Calculated properties

Compound & Space group & System & Theory & Remark & Elastic Debye temperature [K] \\
\hline
monoclinic InAlO3 & Cm, monoclinic & - & SevenNet-0 (machine-learned potential) & - & 362.9 \\
Ga2SbAs & P-4m2 & 3 + 3 superlattice & PBE & doubtful: the k-mesh, or the interpolation on it, may be too coarse & 270.0 \\
cubic Nb6InPt & Pm-3, cubic & m/n superlattice, m = 1, n = 1 & SevenNet-l3i5 (machine-learned potential) & - & 276.3 \\
Pr2TaSbTe2 & P-4m2 & 1 + 1 superlattice & PET-OMat-S (machine-learned potential) & doubtful: it relaxed to a cell whose proportions differ from the given one's by over 8% & 186.9 \\
orthorhombic TaNbC2 & Pmm2, orthorhombic & - & MACE-MPA-0 (machine-learned potential) & - & 426.1 \\
trigonal Y2Au2SnGe & P3m1, trigonal & m/n superlattice, m = 1, n = 1 & PET-OMat-S (machine-learned potential) & - & 246.8 \\
monoclinic WMoP2Sb2 & Cm, monoclinic & - & MACE-MPA-0 (machine-learned potential) & - & 316.8 \\
monoclinic Cs4LiAgBi2 & C2/m, monoclinic & m/n superlattice, m = 1, n = 1 & PET-MAD-S 1.6 (machine-learned potential) & - & 100.6 \\
CdMgO2 & P-4m2 & - & PBEsol & - & 333.6 \\
tetragonal TiSnSe4 & I-4, tetragonal & m/n superlattice, m = 1, n = 1 & SevenNet-l3i5 (machine-learned potential) & - & 113.6 \\
orthorhombic TiMo2RuCN & Imm2, orthorhombic & m/n superlattice, m = 1, n = 1 & PET-OMAD-S (machine-learned potential) & - & 527.4 \\
In2PAs & P-4m2 & - & r²SCAN & - & 273.6 \\
monoclinic LiCuClBr & Pm, monoclinic & m/n superlattice, m = 1, n = 1 & PET-OMat-S (machine-learned potential) & - & 195.7 \\
monoclinic HfZrTi2N4 & Cm, monoclinic & m/n superlattice, m = 1, n = 1 & MACE-MPA-0 (machine-learned potential) & - & 598.0 \\
monoclinic In4AsPSb2 & Pc, monoclinic & m/n superlattice, m = 2, n = 2 & SevenNet-0 (machine-learned potential) & - & 160.0 \\
Ni2Pd2SiGe3 & Pm & 1 + 1 superlattice & PET-OMat-S (machine-learned potential) & - & 322.9 \\
Li3PSe2S2 & Fmm2 & 1 + 1 superlattice & PET-OMAD-S (machine-learned potential) & - & 226.0 \\
tetragonal SiGeC6 & P-4m2, tetragonal & m/n superlattice, m = 1, n = 1 & GFN1-xTB (tight binding) & - & 1135 \\
orthorhombic AgCu3Ni2AlSn & Pmm2, orthorhombic & m/n superlattice, m = 1, n = 1 & SevenNet-l3i5 (machine-learned potential) & - & 284.1 \\
monoclinic W2VCrN4 & P2/m, monoclinic & m/n superlattice, m = 1, n = 1 & PET-OMat-S (machine-learned potential) & - & 688.4 \\
Al2SbAs & Pmc21 & 1 + 1 superlattice & PET-OMat-S (machine-learned potential) & - & 318.2 \\
orthorhombic WSiGe & Cmme, orthorhombic & m/n superlattice, m = 2, n = 2 & LDA & - & 540.9 \\
monoclinic CuCoNiGe2 & Pm, monoclinic & m/n superlattice, m = 2, n = 2 & SevenNet-l3i5 (machine-learned potential) & - & 348.2 \\
orthorhombic Sb3AlAs2P2 & Pmm2, orthorhombic & m/n superlattice, m = 1, n = 1 & MACE-MPA-0 (machine-learned potential) & - & 181.5 \\